HSE06 run on PbGeGa2F10 in No. 5 finished: calculated energy band gap = 5.26 eV
DD-r2SCANH run on PbAl2Br6 in No. 146 finished: calculated energy band gap = 4.12 eV
PBEsol run on Hf2As in I4/mmm finished: calculated energy band gap = 0.00 eV
HISS run on In2CoNiSb2, (11-20) film, about 9 Å thick ({110} on the underlying cubic axes) finished: calculated energy band gap = 0.00 eV
r2SCAN run on RuGeSi (100) surface in No. 129, film thickness 10.2 Å finished: calculated energy band gap = 0.00 eV
LDA run on PH4I in No. 129, ultrathin sheet, 2 layers thick finished: calculated energy band gap = 3.24 eV
r2SCAN+D3(BJ) run on PtTiO4 (110) surface in No. 109, film thickness 13.8 Å finished: calculated energy band gap = 0.68 eV
PBEsol run on MgZn3S3Se in P3m1, (11-20) surface, 5.8 Å film finished: calculated energy band gap = 2.58 eV
N12 run on Fe4NbHf5 (101) surface in No. 123, film thickness 12.2 Å finished: calculated energy band gap = 0.00 eV
vdW-DF-cx run on HfCs2Br4ClI in No. 107 finished: calculated energy band gap = 2.60 eV
PBEsol run on Sr2CaIn2As4 in C2/m, (110) surface, 8.1 Å film (remark: doubtful: the gap is so narrow that the bands may be crossed or inverted) finished: calculated energy band gap = 0.06 eV
HISS run on RuCo2Ni3Al6 in Pmm2 finished: calculated energy band gap = 0.00 eV